Within r2SCAN+rVV10, Bi2SbTe3 (No. 164) is found to have a bulk modulus B0 of 32 GPa. FeCo4Ni7 (No. 2) was studied in r2SCAN meta-GGA, where its formation energy per atom equals -0.03 eV atom⁻¹.